First-principles data

Calculations on the Ir2Si-terminated MnP-type IrSi(101) / 7.3 O atoms per nm² / Ir2Si-terminated MnP-type IrSi(101) junction (listed from the bottom up, close-packed rows parallel, the two leads aligned) with r²SCAN (remark: an idealized interface; a lower structure may exist) yield a mean Bader charge of the interlayer's O atoms of -1.70 e, a shortest O-Si distance of 1.59 Å and a shortest O-Ir distance of 3.04 Å.